Computed values

Calculations on Hf3Cu4Si2 [P-62m] with MACE-MPA-0 (machine-learned potential) yield an energy of formation of -0.49 eV per atom. Calculations on BaGaAl [P-6m2] with SCAN+rVV10 (remark: doubtful: it includes the strain energy of another functional's geometry) yield an energy of formation of -0.42 eV per atom. Calculations on ordered Mg0.75Hg0.25Se [P-43m] with PET-OMat-S (machine-learned potential) yield an energy of formation of -0.98 eV per atom. With r2SCAN+SOC, we obtain for TlZnCl3 [C2/m] (remark: doubtful: it includes the strain energy of another functional's geometry) an energy of formation of -1.28 eV per atom. Calculations on TaNb3C2N2 [P-6m2] with DFT (PBEsol) yield an energy of formation of -0.95 eV per atom. Calculations on In3Al2PN3As [Pm] with DFT (r2SCAN) yield an energy of formation of -0.34 eV per atom. Calculations on AgZn2AlS4 [I-42m] with hybrid DFT (HSE06) yield an energy of formation of -0.91 eV per atom. With DFT (PBEsol), we obtain for Cr6FeCoB4 [Amm2] an energy of formation of -0.41 eV per atom. Calculations on V3CrRh20 [Fmm2] with DFT (r2SCAN) yield an energy of formation of -0.19 eV per atom. Calculations on PtBrCl2 [C2/c] with PET-OMat-S+D3(BJ) (machine-learned potential) yield an energy of formation of -0.61 eV per atom. With RPA@r2SCAN, we obtain for SiGeC3 [Cm] an energy of formation of 0.37 eV per atom. With hybrid DFT (HSE06), we obtain for AgH3NBr [P2_1/m] an energy of formation of -0.45 eV per atom. With hybrid DFT (HSE06), we obtain for Sr2IrO3 [Immm] (remark: doubtful: it includes the strain energy of another functional's geometry) an energy of formation of -2.00 eV per atom. Calculations on MgZn3La4Sn4 [C2/m] with r2SCAN+SOC yield an energy of formation of -0.60 eV per atom. With optB88-vdW, we obtain for TiNb5Ge3 [R3] (remark: doubtful: it includes the strain energy of another functional's geometry) an energy of formation of 0.00 eV per atom. Calculations on Y3RuIn3Ge2 [P-62m] with MS0 (remark: doubtful: it includes the strain energy of another functional's geometry) yield an energy of formation of -0.71 eV per atom. Calculations on Na3YCl6 [R-3] with DFT (PBEsol) yield an energy of formation of -2.04 eV per atom. Calculations on strontium stannate [Imma] with DFT (PBEsol) yield an energy of formation of -2.29 eV per atom. With DFT (PBEsol), we obtain for Mo2CSi [P-6m2] an energy of formation of -0.17 eV per atom. Calculations on Sn3PbHgSe5 [Cm] with DFT (r2SCAN) yield an energy of formation of -0.40 eV per atom. With PET-OMAD-S (machine-learned potential), we obtain for ordered In0.125Ga0.125Al0.75Sb [Cm] an energy of formation of -0.10 eV per atom. With DFT (r2SCAN), we obtain for Cs3TlK4S4 [Pm] an energy of formation of -1.15 eV per atom. With MS2, we obtain for Sn2PbSi3C4Ge2 [P1] (remark: doubtful: it includes the strain energy of another functional's geometry) an energy of formation of 0.64 eV per atom. With PET-OMAD-S (machine-learned potential), we obtain for dizirconium carbide [R-3m] an energy of formation of -0.68 eV per atom.